Computed values

## low-density amorphous InGaZnO$_{4}$ (5.53 g/cm³), O atom (neighbours Ga at 1.87 Å (which has 4 O), Ga at 2.04 Å (4 O), In at 2.16 Å (4 O); 1.81 Å from the defect) at an O vacancy (charge +2; the missing O was bonded to 3 In and 1 Ga; nearest metals Ga at 2.1 Å, In at 2.3 Å, In at 2.6 Å, In at 2.6 Å and Ga at 3.3 Å), 1 eV broadening, energies calibrated against the measured ZnO peak
LAK with a full core hole on r2SCAN geometries results
remark: not checked against measurements; a learned potential made the glass; includes a lasting rearrangement of the glass
O K-edge absorption cross section at the 1st of 3 peaks: 1.48 Mb
oxygen K-edge photoabsorption cross section at peak 2 of 3: 0.75 Mb
maximum cross-section of the 3rd of 3 peaks in the O K-edge absorption spectrum: 0.44 Mb